Relaxed structures from a DFT study of these cases:
- an N vacancy with added F near the interface of Si3N4 on the polar faces of GaN
- an N vacancy near the interface of Si3N4 on the polar faces of GaN

They can include metastable forms and reference structures, such as a clean host or a free molecule. Learned potentials proposed many of the starting structures, and made any amorphous part.

A periodic cell (Ga75H21N145Si50, charge -1), relaxed in r2SCAN:
291
Lattice="11.4786 0 0 -0.4415 11.4701 0 -0.2932 -0.2245 23.9293" pbc="T T T"
H 7.234 10.287 0.015
N 10.217 1.216 0.472
N 0.081 6.562 0.598
N 9.223 4.387 0.689
N 1.73 0.405 0.834
N 7.037 1.947 0.789
N 3.889 2.691 0.827
N 0.811 3.537 0.839
N 6.176 4.965 0.779
N 3.092 5.757 0.845
N 2.202 8.828 0.846
N 10.58 9.603 0.781
N 4.362 11.052 0.775
N 8.343 7.336 0.916
N 5.3 8.056 0.891
N 7.458 10.382 0.997
Ga 8.779 2.481 1.259
Ga 9.274 10.948 1.314
Ga 3.421 0.878 1.435
Ga 0.455 1.651 1.377
Ga 5.733 3.151 1.407
Ga 10.99 4.83 1.441
Ga 4.783 6.24 1.419
Ga 1.827 7.002 1.397
Ga 10.176 7.809 1.355
Ga 0.878 10.16 1.387
Ga 6.575 0.258 1.455
Ga 2.633 4.062 1.458
Ga 7.887 5.542 1.471
Ga 3.952 9.316 1.494
Ga 7.035 8.596 1.553
N 0.385 1.73 3.34
N 8.819 2.499 3.267
N 10.13 7.831 3.31
N 9.243 10.927 3.288
N 6.558 0.191 3.398
N 3.501 0.939 3.386
N 5.679 3.253 3.361
N 2.597 3.994 3.397
N 10.991 4.814 3.352
N 7.899 5.542 3.385
N 4.833 6.308 3.382
N 1.718 7.073 3.363
N 3.933 9.355 3.406
N 0.839 10.111 3.356
N 7.026 8.603 3.453
Ga 1.711 0.439 3.987
Ga 10.113 1.23 3.986
Ga 7.033 1.993 3.964
Ga 3.925 2.724 4.024
Ga 0.833 3.5 4.005
Ga 9.233 4.258 3.994
Ga 6.121 5.022 4.024
Ga 3.047 5.792 3.999
Ga -0.03 6.587 4.026
Ga 8.373 7.328 4.021
Ga 2.145 8.85 4.022
Ga 10.553 9.636 3.97
Ga 7.478 10.42 4.005
Ga 5.249 8.077 4.056
Ga 4.365 11.152 4.053
N 1.697 0.46 5.947
N 10.095 1.231 5.939
N 7.009 1.999 5.923
N 0.822 3.52 5.948
N 9.222 4.278 5.936
N 10.535 9.647 5.92
N 3.908 2.749 5.965
N 6.117 5.042 5.96
N 3.028 5.805 5.952
N -0.059 6.583 5.967
N 8.349 7.35 5.955
N 5.232 8.105 5.982
N 2.14 8.871 5.959
N 7.46 10.42 5.95
N 4.347 11.168 5.987
Ga 6.56 0.223 6.595
Ga 3.452 0.978 6.629
Ga 0.385 1.741 6.61
Ga 8.762 2.496 6.588
Ga 5.67 3.252 6.605
Ga 2.588 4.023 6.618
Ga 10.987 4.788 6.602
Ga 7.888 5.557 6.564
Ga 4.785 6.314 6.605
Ga 1.721 7.088 6.607
Ga 10.109 7.882 6.601
Ga 7.005 8.632 6.572
Ga 3.897 9.383 6.611
Ga 0.819 10.15 6.605
Ga 9.227 10.919 6.595
N 6.537 0.226 8.542
N 8.738 2.513 8.533
N 5.645 3.268 8.544
N 7.87 5.585 8.494
N 4.768 6.33 8.542
N 1.709 7.098 8.546
N 10.095 7.917 8.547
N 6.981 8.648 8.512
N 3.874 9.385 8.54
N 9.221 10.929 8.544
N 3.431 0.996 8.565
N 0.374 1.758 8.56
N 2.574 4.032 8.564
N 10.979 4.8 8.551
N 0.815 10.147 8.554
Ga 9.184 4.31 9.128
Ga -0.065 6.612 9.137
Ga 8.318 7.373 9.105
Ga 5.207 8.125 9.144
Ga 7.441 10.434 9.143
Ga 10.084 1.254 9.177
Ga 6.961 2.013 9.2
Ga 6.102 5.054 9.152
Ga 3.006 5.805 9.221
Ga 2.125 8.879 9.23
Ga 4.295 11.177 9.192
Ga 1.683 0.455 9.258
Ga 3.883 2.76 9.293
Ga 0.836 3.523 9.252
Ga 10.554 9.7 9.266
N 8.306 7.41 11.035
N 10.036 1.281 11.107
N 9.15 4.351 11.058
N 6.107 5.09 11.071
N -0.094 6.644 11.057
N 5.213 8.131 11.093
N 7.446 10.435 11.094
N 4.261 11.143 11.099
N 1.603 0.423 11.172
N 6.932 2.014 11.163
N 3.872 2.796 11.222
N 0.816 3.548 11.246
N 2.993 5.824 11.163
N 2.128 8.851 11.192
N 10.549 9.74 11.284
Ga 10.931 4.858 11.619
Ga 6.974 8.651 11.602
Ga 6.446 0.191 11.651
Ga 8.718 2.557 11.689
Ga 7.827 5.651 11.683
Ga 4.774 6.341 11.712
Ga 10.062 7.925 11.692
Ga 0.34 1.717 11.837
Ga 5.618 3.325 11.847
Ga 1.657 7.062 11.802
Ga 3.893 9.389 11.779
Ga 9.159 11.021 11.796
Ga 2.605 4.06 11.996
Ga 0.928 10.146 12.015
Ga 3.336 0.951 12.147
H 0.158 1.533 13.382
N 10.705 5.149 13.545
N 5.877 11.197 13.484
N 8.86 2.855 13.558
N 8.025 5.816 13.627
N 4.911 6.413 13.622
N 9.943 7.843 13.59
H 4.669 1.647 13.662
N 5.683 3.739 13.719
N 1.35 7.047 13.719
N 7.016 8.574 13.664
N 3.972 8.847 13.817
N 8.626 11.301 13.845
H 6.595 4.148 13.902
N 2.919 4.429 13.896
H -0.08 4.513 13.958
Si 9.05 4.514 14.043
N 1.491 9.674 14.044
Si -0.293 6.807 14.166
Si 8.394 7.426 14.181
H 4 9.792 14.218
Si 7.129 10.348 14.201
Si 4.557 4.875 14.321
Si 5.383 7.862 14.276
H 0.501 2.683 14.41
H 9.428 10.915 14.396
Si 5.691 1.004 14.474
Si 2.326 8.229 14.529
Si 8.775 1.541 14.681
N 0.577 3.342 15.195
N 7.2 1.392 15.402
Si 2.212 3.923 15.374
Si 0.983 10.456 15.393
N 1.734 0.655 15.647
N 9.119 4.25 15.7
N 10.744 10.661 15.698
N 10.108 1.721 15.832
N 3.438 2.796 15.91
N 10.931 6.728 15.869
N 8.376 7.833 15.88
N 6.886 10.231 15.895
N 4.886 0.382 15.951
N 5.566 7.779 16.006
Si 10.536 3.357 16.093
N 4.657 5.133 16.09
N 2.789 7.748 16.234
Si 0.031 0.81 16.257
Si 3.279 1.162 16.305
H 9.019 5.053 16.306
Si 6.593 0.211 16.545
Si 6.973 8.635 16.531
N 1.85 5.087 16.679
Si 4.263 6.795 16.651
Si 9.759 7.602 16.868
Si 4.486 3.612 17.005
Si 0.288 5.66 16.97
N 1.199 9.651 17.007
H 6.524 2.534 17.093
Si -0.402 10.201 17.325
N 10.901 4.16 17.535
N 5.7 2.567 17.695
Si 1.781 8.209 17.732
H 6.823 6.254 17.898
N 10.193 8.947 17.947
N -0.054 0.355 18.007
N 2.876 1.173 17.98
N 9.433 6.459 18.08
N 7.171 0.398 18.189
N 0.6 6.872 18.177
N 7.21 8.95 18.171
H 2.427 0.326 18.29
N 3.442 3.839 18.339
Si 2.634 5.292 18.259
N 3.873 6.517 18.318
Si 7.971 6.059 18.808
H 8.678 2.017 18.909
Si 7.568 10.521 18.889
Si 2.659 2.507 19.006
Si 9.904 3.892 18.954
Si 5.991 1.414 19.095
N 9.637 2.205 19.187
N 8.232 4.437 19.25
Si 10.727 6.561 19.258
Si 10.495 0.739 19.451
N 2.106 8.548 19.482
N 9.153 10.716 19.551
Si 6.76 8.312 19.711
Si 10.232 9.292 19.692
N 5.113 0.023 19.883
N 1.15 2.79 19.897
N 10.793 4.979 19.947
N 1.981 5.459 19.863
Si 4.473 6.591 20.013
N 5.154 8.172 20.124
N 3.709 2.32 20.322
N 5.455 5.036 20.256
N 7.653 6.972 20.254
N 6.833 9.948 20.322
N 6.33 2.582 20.352
Si 7.071 4.122 20.45
N 10.149 7.729 20.351
N 2.253 0.226 20.52
Si 0.826 4.413 20.51
Si 1.83 9.953 20.54
Si 2.252 7.051 20.593
Si 4.824 3.473 20.745
N 0.091 9.845 20.653
Si 3.875 0.707 20.822
Si 4.978 9.864 20.756
Si 1.201 1.474 21.095
H -0.251 10.683 21.139
N 11.064 0.868 21.215
Si 8.883 7.394 21.474
N 3.314 9.866 21.606
H 0.559 8.182 21.712
N 1.007 7.277 21.884
Si 7.417 10.16 21.937
N 8.434 0.342 22.186
N 7.414 4.339 22.176
N 0.732 4.722 22.243
N 8.389 8.806 22.271
N 4.542 3.678 22.435
N 9.639 6.022 22.389
N 5.673 10.176 22.4
N 4.182 0.907 22.498
Si 9.878 1.246 22.537
N 1.737 2.246 22.546
N 10.156 3.003 22.533
H 7.638 0.85 22.59
H 5.557 6.147 22.628
Si -0.072 6.166 22.731
Si 9.022 4.387 22.844
Si 3.494 2.384 23.027
Si 5.831 4.731 22.963
Si 4.166 10.798 22.958
Si 0.426 3.28 23.05
H 10.202 9.363 23.689
H 8.003 7.232 23.832
H 5.038 7.878 23.801
H 1.947 8.564 23.754

A periodic cell (Ga75H21N145Si50, charge -1), relaxed in r2SCAN:
291
Lattice="11.4786 0 0 -0.4415 11.4701 0 -0.2932 -0.2245 23.9293" pbc="T T T"
H 7.201 10.315 0.032
N 10.182 1.177 0.481
N -0.007 6.557 0.575
N 9.165 4.354 0.675
N 6.995 1.932 0.809
N 6.134 4.964 0.762
N 2.166 8.808 0.829
N 10.543 9.587 0.784
N 4.341 11.038 0.832
N 1.7 0.381 0.864
N 3.821 2.662 0.894
N 0.74 3.497 0.883
N 3.044 5.729 0.854
N 8.299 7.323 0.923
N 5.26 8.04 0.88
N 7.423 10.373 1.017
Ga 8.746 2.456 1.247
Ga 1.765 6.979 1.349
Ga 9.238 10.93 1.319
Ga 0.409 1.615 1.398
Ga 5.689 3.147 1.395
Ga 10.925 4.818 1.429
Ga 4.742 6.224 1.4
Ga 10.122 7.8 1.353
Ga 0.842 10.134 1.386
Ga 6.55 0.249 1.481
Ga 3.385 0.847 1.479
Ga 2.566 4.044 1.473
Ga 7.844 5.53 1.451
Ga 6.995 8.585 1.542
Ga 3.915 9.289 1.499
N 8.797 2.49 3.268
N 10.958 4.811 3.344
N 1.687 7.069 3.336
N 10.1 7.83 3.309
N 9.22 10.918 3.295
N 6.54 0.186 3.42
N 3.477 0.926 3.42
N 0.359 1.716 3.359
N 5.655 3.25 3.36
N 2.565 3.988 3.411
N 7.873 5.535 3.372
N 4.809 6.302 3.37
N 6.998 8.597 3.449
N 3.908 9.342 3.413
N 0.814 10.099 3.359
Ga 1.685 0.428 3.99
Ga 10.086 1.221 3.987
Ga 7.013 1.993 3.958
Ga 3.903 2.724 4.018
Ga 0.8 3.495 3.996
Ga 9.203 4.254 3.982
Ga 6.099 5.019 4.009
Ga 3.021 5.793 3.973
Ga -0.057 6.585 4.004
Ga 8.345 7.321 4.005
Ga 5.23 8.064 4.048
Ga 2.119 8.839 4.012
Ga 10.528 9.63 3.967
Ga 7.458 10.41 4.001
Ga 4.349 11.139 4.054
N 10.087 1.235 5.942
N 7.006 2.003 5.924
N 0.81 3.526 5.943
N 9.212 4.288 5.928
N 6.113 5.044 5.949
N 3.023 5.813 5.932
N -0.068 6.59 5.946
N 8.339 7.352 5.942
N 10.524 9.655 5.918
N 7.453 10.421 5.946
N 1.689 0.467 5.952
N 3.905 2.759 5.964
N 5.229 8.101 5.978
N 2.131 8.879 5.955
N 4.348 11.168 5.988
Ga 6.564 0.224 6.587
Ga 3.454 0.982 6.598
Ga 0.376 1.75 6.598
Ga 8.761 2.508 6.577
Ga 5.673 3.261 6.588
Ga 2.578 4.036 6.593
Ga 10.979 4.801 6.581
Ga 7.879 5.566 6.557
Ga 4.782 6.309 6.591
Ga 1.712 7.088 6.576
Ga 10.099 7.886 6.579
Ga 7.005 8.636 6.566
Ga 3.899 9.381 6.591
Ga 0.805 10.159 6.593
Ga 9.213 10.924 6.591
N 6.555 0.238 8.543
N 3.458 1.013 8.54
N 8.761 2.537 8.521
N 5.669 3.279 8.535
N 2.582 4.055 8.547
N 10.995 4.825 8.527
N 7.876 5.601 8.489
N 4.786 6.321 8.532
N 1.718 7.108 8.509
N 10.104 7.933 8.518
N 7.001 8.663 8.503
N 3.902 9.395 8.521
N 0.81 10.182 8.547
N 9.21 10.949 8.54
N 0.384 1.781 8.553
Ga 9.208 4.341 9.114
Ga -0.059 6.639 9.116
Ga 8.335 7.39 9.112
Ga 5.238 8.115 9.119
Ga 4.323 11.187 9.147
Ga 1.706 0.497 9.204
Ga 10.093 1.268 9.165
Ga 6.999 2.026 9.177
Ga 3.901 2.792 9.215
Ga 0.84 3.556 9.234
Ga 6.126 5.059 9.159
Ga 3.017 5.834 9.201
Ga 2.135 8.89 9.158
Ga 10.533 9.711 9.238
Ga 7.445 10.437 9.174
N 9.208 4.405 11.029
N -0.07 6.696 11.027
N 8.346 7.431 11.021
N 5.25 8.103 11.044
N 1.711 0.52 11.135
N 10.08 1.305 11.093
N 7.01 2.039 11.138
N 6.138 5.054 11.108
N 3.011 5.862 11.148
N 2.141 8.889 11.087
N 7.433 10.455 11.135
N 4.287 11.167 11.076
N 3.906 2.822 11.165
N 0.845 3.595 11.23
N 10.528 9.79 11.24
Ga 10.972 4.929 11.641
Ga 6.484 0.23 11.687
Ga 8.801 2.626 11.675
Ga 7.877 5.678 11.706
Ga 4.802 6.327 11.728
Ga 10.088 7.957 11.729
Ga 6.999 8.645 11.689
Ga 3.924 9.354 11.659
Ga 3.464 1.016 11.835
Ga 0.368 1.772 11.813
Ga 5.674 3.286 11.77
Ga 1.663 7.123 11.763
Ga 0.895 10.209 11.819
Ga 9.139 11.07 11.836
Ga 2.624 4.114 11.96
H 0.29 1.541 13.35
H 3.587 1.142 13.389
N 6.19 0.164 13.523
N 9.088 3.019 13.505
N 10.833 5.291 13.562
N 8.095 5.809 13.617
N 5.02 6.22 13.629
N 9.974 7.883 13.631
N 6.972 8.335 13.567
N 4.016 8.83 13.635
N 1.482 10.07 13.647
N 1.368 7.296 13.678
N 2.998 4.355 13.836
N 9.135 0.096 13.858
N 5.635 3.262 13.868
H 0.022 4.622 13.998
H 4.24 9.769 14.003
H 6.603 3.554 14.059
Si 9.208 4.64 14.057
Si 8.373 7.462 14.143
Si 5.449 7.759 14.204
Si 2.271 8.634 14.239
Si -0.219 6.917 14.267
Si 4.597 4.755 14.394
H 9.404 11.044 14.425
H 0.576 2.741 14.48
Si 5.765 1.5 14.586
Si 7.077 11.316 14.558
Si 8.977 1.805 14.687
Si 0.895 10.798 15.018
N 0.602 3.536 15.12
N 7.396 1.515 15.242
Si 2.215 4.053 15.335
N 1.574 0.939 15.514
N 10.732 10.716 15.622
N 9.253 4.348 15.715
N 4.762 0.669 15.804
N 10.206 1.871 15.922
N 8.419 7.849 15.857
N 5.557 8.031 15.887
N 6.815 10.355 15.882
N 3.326 2.894 15.993
N -0.387 6.787 16.018
N 2.419 8.888 15.954
Si 10.683 3.506 16.145
N 4.742 4.987 16.138
Si -0.025 0.807 16.342
Si 3.11 1.27 16.268
H 9.049 5.1 16.36
N 2.031 5.405 16.427
Si 7.034 8.731 16.397
N 1.484 9.899 16.403
Si 3.586 6.245 16.724
Si 4.015 8.591 16.668
Si 5.333 10.94 16.777
Si 9.779 7.551 16.885
H 6.388 2.287 17.123
Si 4.438 3.556 17.116
Si -0.118 10.047 17.127
Si 0.554 5.777 17.188
N -0.38 4.208 17.61
N 5.646 2.502 17.792
H 6.732 6.054 17.818
N 10.444 8.859 17.865
N 0.074 0.188 17.987
N 2.777 1.202 17.955
N 9.336 6.394 18.074
N 7.162 8.894 18.107
N 6.984 0.231 18.153
H 2.347 0.356 18.295
N 3.377 3.889 18.419
N 3.899 6.438 18.465
H 8.822 1.919 18.591
N 0.573 6.665 18.685
Si 7.847 5.952 18.776
Si 3.73 8.091 18.867
Si 7.498 10.459 18.852
N 9.717 2.096 19.048
Si 2.646 2.512 19.041
Si 10.001 3.801 18.983
Si 5.975 1.27 19.105
N 8.259 4.346 19.273
Si 10.523 0.606 19.386
Si 10.51 6.406 19.366
N 9.13 10.63 19.438
Si 3.819 5.122 19.506
Si 6.577 8.256 19.627
Si 10.21 9.215 19.57
N 2.265 8.482 19.743
N 5.022 -0.041 19.925
N 1.176 2.777 19.976
N 4.93 8.392 20.015
N 10.795 4.844 20.086
Si 1.546 6.97 20.14
N 5.348 4.59 20.223
N 7.411 6.881 20.213
N 3.699 2.188 20.341
N 9.874 7.707 20.28
N 6.834 9.858 20.331
Si 7.045 3.917 20.4
N 2.326 5.431 20.395
N 6.458 2.281 20.452
N 2.162 0.142 20.574
Si 0.927 4.386 20.649
N 0.052 9.719 20.608
Si 1.803 9.873 20.708
Si 4.986 9.943 20.798
Si 3.777 0.578 20.894
Si 4.951 3.064 20.938
Si 1.15 1.424 21.124
H -0.321 10.544 21.097
N 11.021 0.793 21.187
Si 8.668 7.33 21.442
H 0.156 8.097 21.579
N 0.635 7.199 21.674
N 3.281 9.929 21.736
Si 7.385 10.075 21.946
N 7.328 4.234 22.142
N 8.43 0.241 22.187
N 0.625 4.683 22.36
N 9.474 5.956 22.365
N 8.25 8.684 22.356
N 5.66 10.198 22.434
H 7.61 0.779 22.483
Si 9.841 1.175 22.514
N 10.079 2.925 22.542
N 4.558 3.515 22.538
H 5.445 6.06 22.52
N 4.121 0.886 22.557
N 1.661 2.201 22.594
Si -0.255 6.11 22.7
Si 8.927 4.313 22.817
Si 5.776 4.681 22.936
Si 4.149 10.796 23.024
Si 3.409 2.329 23.104
Si 0.333 3.223 23.099
H 1.934 8.586 23.737
H 10.17 9.342 23.692
H 7.971 7.259 23.841
H 4.997 7.868 23.79

A periodic cell (Ga75H21N145Si50, charge +1, net moment 2 μB), relaxed in r2SCAN:
291
Lattice="11.4786 0 0 -0.4415 11.4701 0 -0.2932 -0.2245 23.9293" pbc="T T T"
H 7.204 10.314 0.041
N 10.179 1.206 0.479
N -0.003 6.584 0.567
N 9.157 4.381 0.678
N 6.993 1.956 0.807
N 6.127 4.99 0.777
N 2.164 8.833 0.834
N 10.543 9.612 0.791
N 4.331 11.073 0.821
N 1.698 0.408 0.854
N 3.827 2.695 0.884
N 0.743 3.529 0.872
N 3.043 5.755 0.86
N 8.299 7.345 0.935
N 5.26 8.066 0.894
N 7.421 10.394 1.025
Ga 8.742 2.48 1.256
Ga 9.239 10.952 1.326
Ga 0.41 1.644 1.394
Ga 5.691 3.168 1.408
Ga 10.925 4.842 1.43
Ga 4.735 6.253 1.419
Ga 1.765 7.004 1.358
Ga 10.125 7.823 1.36
Ga 0.842 10.162 1.391
Ga 6.547 0.271 1.484
Ga 3.378 0.88 1.478
Ga 2.567 4.07 1.479
Ga 7.841 5.553 1.466
Ga 3.913 9.318 1.499
Ga 6.995 8.604 1.559
N 8.798 2.501 3.275
N 10.959 4.822 3.348
N 1.686 7.081 3.346
N 10.103 7.841 3.317
N 9.223 10.931 3.303
N 6.539 0.197 3.425
N 3.476 0.942 3.421
N 0.361 1.73 3.358
N 5.655 3.261 3.37
N 2.564 3.999 3.418
N 7.874 5.546 3.384
N 4.808 6.314 3.386
N 3.907 9.358 3.416
N 0.816 10.115 3.364
N 7 8.609 3.464
Ga 1.685 0.441 3.993
Ga 10.091 1.233 3.992
Ga 7.015 2.003 3.962
Ga 3.902 2.735 4.024
Ga 0.799 3.504 4.002
Ga 9.205 4.264 3.987
Ga 6.1 5.03 4.016
Ga 3.019 5.804 3.98
Ga -0.057 6.593 4.012
Ga 8.349 7.331 4.013
Ga 2.119 8.852 4.016
Ga 10.532 9.64 3.972
Ga 7.462 10.422 4.005
Ga 5.229 8.079 4.053
Ga 4.346 11.152 4.056
N 7.01 2.003 5.932
N 9.213 4.285 5.937
N 3.023 5.811 5.944
N 10.533 9.652 5.93
N 1.692 0.465 5.961
N 10.097 1.235 5.955
N 3.905 2.755 5.976
N 0.81 3.519 5.957
N 6.118 5.045 5.959
N -0.068 6.585 5.961
N 8.345 7.349 5.954
N 5.231 8.103 5.987
N 2.132 8.877 5.965
N 7.462 10.422 5.957
N 4.346 11.168 5.998
Ga 6.565 0.222 6.575
Ga 3.45 0.978 6.606
Ga 0.385 1.741 6.616
Ga 8.768 2.504 6.578
Ga 5.674 3.26 6.583
Ga 2.577 4.033 6.592
Ga 10.978 4.792 6.587
Ga 7.885 5.562 6.562
Ga 4.785 6.308 6.584
Ga 1.711 7.087 6.58
Ga 10.103 7.884 6.585
Ga 7.011 8.632 6.559
Ga 3.898 9.379 6.591
Ga 0.812 10.159 6.601
Ga 9.227 10.923 6.592
N 6.559 0.224 8.538
N 8.769 2.521 8.531
N 5.669 3.27 8.538
N 10.989 4.798 8.543
N 7.884 5.587 8.507
N 4.793 6.311 8.533
N 1.714 7.093 8.523
N 10.108 7.921 8.538
N 7.01 8.648 8.507
N 3.9 9.377 8.534
N 3.455 0.993 8.562
N 0.404 1.751 8.591
N 2.58 4.04 8.555
N 0.824 10.171 8.57
N 9.235 10.937 8.552
Ga 9.204 4.318 9.131
Ga -0.064 6.609 9.111
Ga 8.341 7.374 9.11
Ga 5.245 8.102 9.097
Ga 7.463 10.429 9.131
Ga 4.329 11.17 9.13
Ga 10.102 1.258 9.174
Ga 7.001 2.014 9.154
Ga 3.901 2.776 9.203
Ga 0.841 3.535 9.239
Ga 6.129 5.049 9.151
Ga 3.025 5.818 9.183
Ga 2.133 8.872 9.168
Ga 10.556 9.694 9.249
Ga 1.72 0.464 9.259
N -0.093 6.643 11.029
N 8.344 7.413 11.049
N 5.274 8.088 11.043
N 10.092 1.292 11.117
N 6.997 2.017 11.118
N 9.184 4.365 11.066
N 6.138 5.044 11.112
N 3.03 5.835 11.136
N 2.147 8.841 11.115
N 7.469 10.444 11.099
N 4.305 11.134 11.072
N 1.747 0.454 11.249
N 3.903 2.795 11.163
N 0.841 3.56 11.25
N 10.573 9.757 11.278
Ga 6.508 0.213 11.617
Ga 7.012 8.654 11.603
Ga 3.93 9.325 11.636
Ga 8.776 2.581 11.699
Ga 5.675 3.273 11.746
Ga 10.951 4.88 11.653
Ga 7.87 5.66 11.715
Ga 4.811 6.321 11.709
Ga 1.649 7.055 11.723
Ga 10.101 7.928 11.726
Ga 3.522 0.997 11.83
Ga 0.381 1.736 11.842
Ga 9.185 11.039 11.807
Ga 2.62 4.091 11.927
Ga 0.942 10.12 11.946
H 3.926 1.133 13.403
H 0.261 1.488 13.383
N 6.335 0.052 13.486
N 8.866 2.922 13.572
N 10.724 5.192 13.585
N 5.067 6.266 13.633
N 1.334 7.076 13.633
N 9.992 7.861 13.635
N 7.014 8.657 13.638
N 4.027 8.793 13.59
N 8.039 5.866 13.66
N 9.077 -0.091 13.833
N 5.64 3.231 13.828
N 2.99 4.342 13.805
N 1.569 9.773 13.845
H 6.611 3.493 14.035
H -0.084 4.523 14.002
H 4.087 9.74 13.992
Si 9.076 4.579 14.094
Si 8.417 7.498 14.191
Si 7.089 10.507 14.175
Si 4.585 4.757 14.348
Si -0.255 6.82 14.26
Si 5.399 7.816 14.252
Si 2.359 8.263 14.284
H 0.49 2.629 14.422
H 9.4 10.941 14.399
Si 5.755 1.397 14.472
Si 8.83 1.616 14.709
N 0.571 3.369 15.124
Si 1.001 10.523 15.203
Si 2.175 3.953 15.277
N 7.263 1.571 15.45
N 1.716 0.703 15.578
N 9.187 4.289 15.747
N 10.782 10.608 15.655
N 4.907 0.653 15.84
N 2.963 7.748 15.831
N 10.159 1.751 15.858
N 3.34 2.845 15.939
N 8.397 7.899 15.885
N 5.523 8.142 15.939
N 6.963 10.41 15.878
N -0.436 6.778 16.012
Si 10.612 3.403 16.131
N 4.604 5.069 16.079
Si -0.003 0.745 16.282
Si 3.237 1.212 16.294
H 9.081 5.071 16.383
N 1.894 5.296 16.361
Si 6.625 0.362 16.526
Si 7.027 8.788 16.48
Si 3.328 6.213 16.611
Si 4.011 8.946 16.606
N 1.52 9.867 16.772
Si 9.776 7.594 16.905
Si 4.388 3.603 17.065
Si 0.452 5.722 17.176
H 6.528 2.723 17.318
Si -0.161 10.118 17.269
N 11.032 4.17 17.582
N 5.628 2.59 17.778
H 6.71 6.138 17.816
N 10.406 8.89 17.92
N 0.031 0.266 17.993
N 2.837 1.243 17.959
N 9.318 6.431 18.076
N 7.163 8.978 18.148
N 7.123 0.408 18.204
H 2.465 0.387 18.344
N 3.744 6.582 18.269
N 3.329 3.967 18.352
N 0.541 6.673 18.642
H 8.727 1.951 18.761
Si 7.826 6.009 18.775
Si 3.679 8.225 18.801
Si 7.528 10.515 18.909
Si 2.639 2.576 19.017
Si 9.961 3.832 18.986
Si 5.942 1.371 19.135
N 9.674 2.139 19.083
N 8.226 4.401 19.26
Si 10.511 0.672 19.417
Si 3.783 5.247 19.389
Si 10.491 6.44 19.371
N 9.14 10.677 19.484
Si 6.562 8.309 19.647
Si 10.196 9.248 19.631
N 2.227 8.557 19.691
N 5.038 0.018 19.887
N 4.899 8.444 19.947
N 1.179 2.83 19.954
N 5.304 4.71 20.137
N 10.781 4.875 20.066
Si 1.521 7.03 20.095
N 7.396 6.934 20.215
N 3.719 2.251 20.286
N 2.325 5.508 20.331
N 9.864 7.733 20.301
N 6.808 9.916 20.344
Si 7.024 4.016 20.409
N 2.168 0.207 20.541
N 6.423 2.396 20.452
Si 0.928 4.441 20.625
N 0.044 9.773 20.64
Si 1.792 9.941 20.691
Si 4.96 9.99 20.791
Si 3.787 0.644 20.868
Si 4.903 3.202 20.901
Si 1.153 1.48 21.114
H -0.326 10.606 21.123
N 11.027 0.846 21.191
Si 8.658 7.366 21.466
N 0.637 7.239 21.646
H 0.167 8.143 21.582
N 3.281 9.992 21.694
Si 7.366 10.13 21.966
N 7.307 4.315 22.141
N 8.417 0.296 22.184
N 0.636 4.726 22.333
N 8.233 8.733 22.349
N 9.474 5.993 22.365
N 5.638 10.238 22.425
H 7.608 0.83 22.52
N 4.126 0.944 22.529
Si 9.837 1.222 22.532
N 10.075 2.972 22.539
N 4.526 3.601 22.509
H 5.432 6.114 22.54
N 1.67 2.251 22.576
Si -0.248 6.15 22.694
Si 8.917 4.354 22.825
Si 5.759 4.737 22.963
Si 4.137 10.852 23.018
Si 3.413 2.382 23.097
Si 0.337 3.27 23.088
H 1.927 8.604 23.742
H 10.176 9.37 23.699
H 5 7.883 23.803
H 7.963 7.268 23.853
